Calculated properties

With r2SCAN+rVV10, we obtain for a surface Ta atom (bonded to 10 Ta, and to 2 Cl of the adsorbate; 0.1 Å above the adsorbate-free surface's top heavy atom; one of 2 alike) beside reacted MoCl5 (split into Mo (on Ta) and 5 × Cl (on Ta)) on uncovered (110) face of tantalum (coverage 0.81 per nm²) (remark: other products may be lower) a smallest bonded Ta–Ta distance of 2.71 Å, a longest Ta–Ta bond of 3.36 Å, a d_min(Ta_surf–Cl_ads) of 2.57 Å and a longest surface–adsorbate Ta–Cl bond of 2.94 Å.